Simulation summary

At the ωB97M-V/SMD//B3LYP-D4 level, aqueous-phase silicon–nitrogen bond scission by F⁻ in silicon oxynitride modeled as the Si(OSiH₃)₂(OH)-NHSiH₃ cluster (extra explicit waters: 3, etchant: 1 M, mechanism: associative) (remark: this method missed its lab check) shows a Gibbs energy of the third intermediate relative to the separated reactants (adduct, 25 °C) of 40.6 kJ/mol and a Gibbs energy of the product complex relative to the separated reactants (25 °C) of 7.6 kJ/mol.
According to PBE0-D3(BJ)/SMD//B3LYP-D4, the aqueous cleavage of the Ti-O bond of Ti(OH)3-OTi(OH)3 (a cluster model of TiO2) by HF2⁻ (3 further explicit waters, etchant at 1 mol/L, a path on which the metal first binds the new group) (remark: this method missed its lab check; includes the metal's uptake of water; the metal may hold too few waters; forms with a further bridge, which can be much lower, were left out) has a Gibbs energy of the third intermediate relative to the separated reactants (with the bond whole and a new group other than water on the metal, 25 °C) of -21.1 kJ/mol, a Gibbs energy of the fourth transition state relative to the separated reactants (Ti-O breaks, 25 °C) of -1.1 kJ/mol and a Gibbs energy of the product complex relative to the separated reactants (25 °C) of -22.9 kJ/mol.
According to ωB97M-V/SMD//B3LYP-D4, the cleavage of the Si-N bond in Si(NH₂)(OH)₂-NHSiH₃ (a Si3N4 model cluster) by aqueous F⁻ (extra explicit waters: 3, etchant: 1 M, mechanism: associative) (remark: this method missed its lab check) has a Gibbs energy of the third intermediate relative to the separated reactants (adduct, 25 °C) of 44.7 kJ/mol and a Gibbs energy of the product complex relative to the separated reactants (25 °C) of 5.7 kJ/mol.
According to ωB97M-V/C-PCM//B3LYP-D4, the aqueous cleavage of the Si-O bond of SiF3-OB(OH)3⁻ (a cluster model of borosilicate glass) by water (helped by H3PO4) (extra explicit waters: 3, etchant: 1 M, mechanism: associative) (remark: this method missed its lab check) has a Gibbs energy of the third intermediate relative to the separated reactants (adduct, 25 °C) of -5.8 kJ/mol, a Gibbs energy of the fourth transition state relative to the separated reactants (Si-O forms, 25 °C) of 15.3 kJ/mol, a Gibbs energy of the fourth intermediate relative to the separated reactants (adduct, 25 °C) of -8.8 kJ/mol, a Gibbs energy of the fifth transition state relative to the separated reactants (Si-O breaks, 25 °C) of 23.2 kJ/mol and a Gibbs energy of the product complex relative to the separated reactants (25 °C) of -12.0 kJ/mol.
At the ωB97M-V/C-PCM//B3LYP-D4 level, the cleavage of the Zr–O bond by aqueous HF₂⁻ in the ZrF₃-OZr(OH)₃ cluster model of ZrO₂ (extra explicit waters: 3, etchant: 1 M, path: new group binds to the metal first) (remark: this method missed its lab check; includes the metal's uptake of water; the metal may hold too few waters; forms with a further bridge, which can be much lower, were left out) shows a Gibbs energy of the third intermediate relative to the separated reactants (with the bond whole and a new group other than water on the metal, 25 °C) of -234.6 kJ/mol, a Gibbs energy of the fourth transition state relative to the separated reactants (Zr-O breaks, 25 °C) of -188.3 kJ/mol and a Gibbs energy of the product complex relative to the separated reactants (25 °C) of -222.7 kJ/mol.
According to DLPNO-CCSD(T)/CBS//B3LYP-D4 plus ωB97M-V/SMD solvation, H₃O⁺-mediated Si–O bond hydrolysis in SiF₃–OSiH₃ (SiO₂ cluster model) in aqueous solution (extra explicit waters: 3, etchant: 1 M, mechanism: associative) (remark: this method missed its lab check; probably too high, as the hydronium must stay beside the bond) has a Gibbs energy of the third intermediate relative to the separated reactants (adduct, 25 °C) of 68.2 kJ/mol, a Gibbs energy of the fourth transition state relative to the separated reactants (Si-O breaks, 25 °C) of 72.5 kJ/mol and a Gibbs energy of the product complex relative to the separated reactants (25 °C) of 60.8 kJ/mol.
At the LC-ωPBE-D3(BJ)/SMD//B3LYP-D4 level, H₃PO₄-mediated Si–N bond cleavage in the SiF₃-NHSiH₃ cluster model of SiN_x in water (extra explicit waters: 3, etchant: 1 M, mechanism: associative) (remark: this method missed its lab check) shows a Gibbs energy of the third intermediate relative to the separated reactants (adduct, 25 °C) of -40.9 kJ/mol, a Gibbs energy of the fourth transition state relative to the separated reactants (Si-N breaks and 3 H transfers, 25 °C) of 6.3 kJ/mol and a Gibbs energy of the product complex relative to the separated reactants (25 °C) of -47.2 kJ/mol.
At the ωB97M-V/SMD//B3LYP-D4 level, the aqueous cleavage of the Si-Si bond of SiHF2-SiH3 (a cluster model of silicon) by HF2⁻ (3 further explicit waters, etchant at 1 mol/L, associative path) (remark: this method missed its lab check) shows a Gibbs energy of the third intermediate relative to the separated reactants (with the bond broken and a new group on the center, 25 °C) of 21.1 kJ/mol and a Gibbs energy of the product complex relative to the separated reactants (25 °C) of -149.9 kJ/mol.
According to ωB97M-V/C-PCM//B3LYP-D4, the cleavage of the Si–O bond by aqueous NH₂O⁻ in the Si(OSiH₃)₂(OH)-OSiH₃ cluster model of SiO₂ (extra explicit waters: 3, etchant: 1 M, mechanism: associative) (remark: this method missed its lab check) has a Gibbs energy of the third intermediate relative to the separated reactants (adduct, 25 °C) of -15.3 kJ/mol, a Gibbs energy of the fourth transition state relative to the separated reactants (Si-O breaks, 25 °C) of 19.7 kJ/mol and a Gibbs energy of the product complex relative to the separated reactants (25 °C) of -13.9 kJ/mol.
According to r²SCAN-D4/SMD//B3LYP-D4, the aqueous cleavage of the Si-O bond of Si(OH)3-OSi(OH)3 (a cluster model of SiO2) by HF with H3O⁺ (3 further explicit waters, etchant at 1 mol/L, its parts already together, associative path) (remark: this method missed its lab check) has a Gibbs energy of the third intermediate relative to the separated reactants (adduct, 25 °C) of 36.0 kJ/mol and a Gibbs energy of the product complex relative to the separated reactants (25 °C) of 6.8 kJ/mol.
At the LC-ωPBE-D3(BJ)/SMD//B3LYP-D4 level, the aqueous cleavage of the Si-N bond of Si(NHSiH3)2(OH)-NHSiH3 (a cluster model of silicon nitride) by water (helped by H3PO4) (3 further explicit waters, etchant at 1 mol/L, associative path) (remark: this method missed its lab check) shows a Gibbs energy of the third intermediate relative to the separated reactants (adduct, 25 °C) of 20.8 kJ/mol, a Gibbs energy of the fourth transition state relative to the separated reactants (2 H transfers, 25 °C) of 20.6 kJ/mol, a Gibbs energy of the fourth intermediate relative to the separated reactants (adduct, 25 °C) of 12.1 kJ/mol, a Gibbs energy of the fifth intermediate relative to the separated reactants (adduct, 25 °C) of 1.8 kJ/mol, a Gibbs energy of the sixth transition state relative to the separated reactants (Si-N breaks, 25 °C) of 26.5 kJ/mol and a Gibbs energy of the product complex relative to the separated reactants (25 °C) of -17.9 kJ/mol.
According to ωB97M-V/C-PCM//B3LYP-D4, the aqueous cleavage of the Si-N bond of Si(NH2)2(OH)-N(SiH3)2 (a cluster model of silicon nitride) by HF with H3O⁺ (3 further explicit waters, etchant at 1 mol/L, its parts already together, associative path) (remark: this method missed its lab check) has a Gibbs energy of the third intermediate relative to the separated reactants (adduct, 25 °C) of -106.8 kJ/mol, a Gibbs energy of the fourth intermediate relative to the separated reactants (adduct, 25 °C) of -92.8 kJ/mol, a Gibbs energy of the fifth transition state relative to the separated reactants (2 H transfers, 25 °C) of -57.2 kJ/mol, a Gibbs energy of the fifth intermediate relative to the separated reactants (adduct, 25 °C) of -115.4 kJ/mol, a Gibbs energy of the sixth transition state relative to the separated reactants (Si-N breaks, 25 °C) of -95.6 kJ/mol and a Gibbs energy of the product complex relative to the separated reactants (25 °C) of -152.2 kJ/mol.